DFT results

## monoclinic Hg3TlO2F3 (space group Cm, #8)
r²SCAN+rVV10 results
crystal density: 10.05 g/cm3
E_coh: 2.61 eV per atom

## LiCr4MoS8 (space group P2/m)
r2SCAN meta-GGA results
E_form: -1.04 eV per atom

## trigonal tungsten technetium chloride WTcCl6 (space group P-31m, #162)
r²SCAN+U+rVV10 results
crystal density: 4.43 g/cm3
energy above the convex hull of competing phases: 11 meV per atom

## monoclinic cesium potassium vanadium fluoride Cs3K2V3F11 (space group C2/m, #12)
r²SCAN+U results
magnetization M: 0.00 μ_B/atom